Computed values

The (11-20) face of SrMg2As2 [P-3m1] (13.2 Å thin film) was studied in r2SCAN, where its ionization energy equals 4.42 eV.